Calculated properties

Mg₂Au₅P₂ (magnesium gold phosphide) (P4/mmm, tetragonal), on the lattice of Mg2Pd5P2 | vdW-DF3-opt2 | density of states within about 0.2 eV of the Fermi level: 0.227 states/eV per atom
UNi₂Ge₂ (uranium nickel germanide) (I4/mmm, tetragonal) | r²SCAN (remark: not the ground state) | density of states within about 0.2 eV of the Fermi level: 1.186 states/eV per atom | spin polarisation near the Fermi level: 0.10 % | largest spin moment on one atom: 2.372 μB
Mn2FeCoNi2 (P3m1), +1.5% shear strain between [11-20] and [1-100] | GGA-PBEsol | density of states within about 0.2 eV of the Fermi level: 1.453 states/eV per atom | spin polarisation near the Fermi level: -23.43 % | largest spin moment on one atom: 3.095 μB | energy relative to the unstrained cell: 0.656 meV/atom | shear stress: 1.239 GPa
Cr6N (P-31m) | TM | density of states within about 0.2 eV of the Fermi level: 1.135 states/eV per atom
Mo₃Rh₄Co intermetallic (Cmm2, orthorhombic) | r²SCAN | density of states within about 0.2 eV of the Fermi level: 1.031 states/eV per atom | shear modulus (Hill average): 106.2 GPa | Young's modulus (Hill average): 281.8 GPa | Poisson's ratio (Hill average): 0.327 | longitudinal speed of sound in a polycrystal: 6.065 km/s | transverse speed of sound in a polycrystal: 3.075 km/s
A15 Ta3Au (Pm-3n), +2.4% uniaxial strain along [110] | r²SCAN | density of states within about 0.2 eV of the Fermi level: 1.341 states/eV per atom | energy relative to the unstrained cell: 4.167 meV/atom | uniaxial stress, positive in tension: 3.560 GPa
In₂Ga₅ intermetallic (R-3m, rhombohedral) | GGA-PBEsol (remark: doubtful) | density of states within about 0.2 eV of the Fermi level: 0.442 states/eV per atom
In₂SnC (indium tin carbide) (P6₃/mmc, hexagonal) | GGA-PBEsol | density of states within about 0.2 eV of the Fermi level: 0.258 states/eV per atom
Pd5Ag2Te (I4mm), +2.4% uniaxial strain along [001] | mBEEF | density of states within about 0.2 eV of the Fermi level: 0.457 states/eV per atom
Ba₂PtNiO₆ (barium platinum nickel oxide) (Fm-3m, cubic) | GGA-PBEsol | density of states within about 0.2 eV of the Fermi level: 0.965 states/eV per atom | spin polarisation near the Fermi level: -29.38 % | largest spin moment on one atom: 0.718 μB
Ni₃AgCu₂Sn₂ intermetallic (R3m, rhombohedral) | HSE06 | density of states within about 0.2 eV of the Fermi level: 0.320 states/eV per atom
HfMoSe₄ (hafnium molybdenum selenide) (Cm, monoclinic) | rVV10 | density of states within about 0.2 eV of the Fermi level: 0.597 states/eV per atom
Sc₃Sn intermetallic (Pm-3m, cubic) | LDA+U | density of states within about 0.2 eV of the Fermi level: 1.858 states/eV per atom | mean Fermi velocity: 1.806 10⁵ m/s
Mg3Y3Au2Cu (P-62m), -2.4% biaxial strain in the (11-20) plane | GGA-PBEsol | density of states within about 0.2 eV of the Fermi level: 0.758 states/eV per atom | energy relative to the unstrained cell: 8.234 meV/atom | mean in-plane stress, positive in tension: -2.584 GPa
Sr₂MgGa₃ intermetallic (Cm, monoclinic) | HSE06 | density of states within about 0.2 eV of the Fermi level: 0.333 states/eV per atom
Nb₃Mo₃PbGe (niobium molybdenum lead germanide) (R3, rhombohedral), +3% uniaxial strain along [0001], other dimensions held | r2SCAN+SOC | density of states within about 0.2 eV of the Fermi level: 0.434 states/eV per atom
La₂Al₂Ge (lanthanum aluminum germanide) (Cmcm, orthorhombic) | BLYP | density of states within about 0.2 eV of the Fermi level: 0.763 states/eV per atom
AlZrSc₅Sn intermetallic (Amm2, orthorhombic) | LDA | density of states within about 0.2 eV of the Fermi level: 1.636 states/eV per atom
Hf₂IrAl₅ intermetallic (C2/m, monoclinic), on the lattice of Ti2IrAl5 | optB88-vdW | density of states within about 0.2 eV of the Fermi level: 0.418 states/eV per atom
corundum-type vanadium trioxide (R-3c, rhombohedral) | optB88-vdW | density of states within about 0.2 eV of the Fermi level: 0.892 states/eV per atom | spin polarisation near the Fermi level: 73.29 % | largest spin moment on one atom: 1.825 μB; vs experiment: ordered moment = 1.2 μB (for V)
Zr2MoCoIr2Si3 (Amm2), on the lattice of Ti2MoCoIr2Si3 | r2SCAN-L | density of states within about 0.2 eV of the Fermi level: 0.635 states/eV per atom
FePdTi₂ intermetallic (P4/mmm, tetragonal) | GGA-PBEsol | density of states within about 0.2 eV of the Fermi level: 1.046 states/eV per atom | mean Fermi velocity: 3.554 10⁵ m/s | spin polarisation near the Fermi level: 11.02 % | largest spin moment on one atom: 0.980 μB
Mg3Lu4Al (P4/mmm) | r2SCAN+D3(BJ)+SOC | density of states within about 0.2 eV of the Fermi level: 0.707 states/eV per atom
TiVN2 (R-3m), +2.4% uniaxial strain along [11-20], other dimensions held | r²SCAN | density of states within about 0.2 eV of the Fermi level: 0.555 states/eV per atom | mean Fermi velocity: 4.458 10⁵ m/s | energy relative to the unstrained cell: 8.938 meV/atom | uniaxial stress, positive in tension: 12.61 GPa
hexagonal SnNi₃, +2% uniaxial strain along [0001] | r²SCAN | density of states within about 0.2 eV of the Fermi level: 0.610 states/eV per atom | energy relative to the unstrained cell: 3.897 meV/atom | uniaxial stress, positive in tension: 4.963 GPa
Pd₂Rh₂SbAs (P4mm, tetragonal) | vdW-DF-cx | density of states within about 0.2 eV of the Fermi level: 0.154 states/eV per atom
ZrIrSi (zirconium iridium silicide) (P-62m, hexagonal) | GGA-PBEsol | density of states within about 0.2 eV of the Fermi level: 0.507 states/eV per atom
Ni₂PtCo₃FeMn (P2/m, monoclinic), +1.2% biaxial strain in the (001) plane | r²SCAN | density of states within about 0.2 eV of the Fermi level: 0.636 states/eV per atom | spin polarisation near the Fermi level: -54.50 % | largest spin moment on one atom: 3.447 μB
BaNbS3 (Pm-3m), +1.5% biaxial strain in the (001) plane, other dimensions held | HSE06 | density of states within about 0.2 eV of the Fermi level: 0.238 states/eV per atom | energy relative to the unstrained cell: 6.954 meV/atom | mean in-plane stress, positive in tension: 3.113 GPa
Sc₃Co₂Ag₃ intermetallic (P-62m, hexagonal) | LDA | density of states within about 0.2 eV of the Fermi level: 0.613 states/eV per atom
NbMnFe intermetallic (Imma, orthorhombic), +2% uniaxial strain along [100], other dimensions held | SOGGA | density of states within about 0.2 eV of the Fermi level: 1.359 states/eV per atom
Pd₃Si₄ (palladium silicide) (R-3m, rhombohedral), -1.2% biaxial strain in the (0001) plane | r²SCAN | density of states within about 0.2 eV of the Fermi level: 0.325 states/eV per atom | energy relative to the unstrained cell: 3.119 meV/atom | mean in-plane stress, positive in tension: -2.567 GPa